Calculated properties

r2SCAN run on Y4RhIn (F-43m) finished: colour CIELAB (L*) = 77, colour CIELAB (a*) = -3, colour CIELAB (b*) = -4, colour CIELAB (C*) = 5